We ran r2SCAN with spin–orbit coupling on n-type conduction in SrGeWO6 (space group #149) and found that its highest power factor normalised by the relaxation time at room temperature is 5.8 ×10¹⁰ W/(m K² s), its highest power factor normalised by the relaxation time at 600 K is 15 ×10¹⁰ W/(m K² s) and its highest power factor normalised by the relaxation time at 900 K is 22 ×10¹⁰ W/(m K² s).